* Ag5Pt7 [P2/m], (100) facet, 17.8 Å film: DFT-HSE06 theoretical band gap 0.0 eV